Simulation summary

formula & symmetry & method & result & experiment \\
\hline
HfInLiBr6 & R3 & r²SCAN & ρ 4.45 g cm⁻³; energy above the lowest-energy combination of other phases 41 meV per atom; crystal binding energy relative to isolated atoms 3.47 eV atom⁻¹ & - \\
Cd2Mg4Ba3As6 & P31m & r²SCAN & ρ 4.81 g cm⁻³; energy above the lowest-energy combination of other phases -1 meV per atom; crystal binding energy relative to isolated atoms 3.20 eV atom⁻¹ & - \\
sodium hydride & P63/mmc & r²SCAN & ρ 1.21 g cm⁻³; energy above the lowest-energy combination of other phases 36 meV per atom & NaH (rock-salt, Fm-3m): density = 1.36 g/cm³ \\
AuKTe & Pmma & r2SCAN+rVV10 & ρ 5.78 g cm⁻³; energy above the lowest-energy combination of other phases 37 meV per atom; crystal binding energy relative to isolated atoms 3.11 eV atom⁻¹ & - \\
Ga2Na5K5O8 & Cm & r²SCAN & ρ 3.00 g cm⁻³; energy above the lowest-energy combination of other phases 79 meV per atom; crystal binding energy relative to isolated atoms 3.50 eV atom⁻¹ & - \\
HfRe2N & I4/mmm & r²SCAN & ρ 17.39 g cm⁻³; crystal binding energy relative to isolated atoms 7.31 eV atom⁻¹; total DOS at the Fermi energy 0.499 per eV per atom & - \\
BaTiOF4 & C2 & r²SCAN & ρ 4.63 g cm⁻³; crystal binding energy relative to isolated atoms 5.70 eV atom⁻¹ & - \\
YScS3 & Pnma & r²SCAN & ρ 3.59 g cm⁻³; energy above the lowest-energy combination of other phases 11 meV per atom; crystal binding energy relative to isolated atoms 5.70 eV atom⁻¹ & YScS3 (orthorhombic, Pna21): density = 3.63 g/cm³ (single crystal, X-ray density) \\
sodium tellurate & C2/m & r²SCAN & ρ 4.54 g cm⁻³; crystal binding energy relative to isolated atoms 3.74 eV atom⁻¹ & Na2TeO4 (orthorhombic, Pbcn): density = 4.28 g/cm³ (measured density) \\
InTe & R3m & r2SCAN+rVV10 & ρ 5.63 g cm⁻³; energy above the lowest-energy combination of other phases -41 meV per atom; crystal binding energy relative to isolated atoms 3.01 eV atom⁻¹ & InTe (tetragonal, I4/mcm): density = 6.29 g/cm³ \\
ZnSc3C4 & Immm & GGA-PBE & ρ 4.37 g cm⁻³; energy above the lowest-energy combination of other phases 41 meV per atom; crystal binding energy relative to isolated atoms 5.95 eV atom⁻¹; total DOS at the Fermi energy 0.26 per eV per atom & - \\
Sn2CoY & Cmcm & r²SCAN & ρ 7.71 g cm⁻³; energy above the lowest-energy combination of other phases 80 meV per atom; crystal binding energy relative to isolated atoms 4.22 eV atom⁻¹; total DOS at the Fermi energy 0.40 per eV per atom & - \\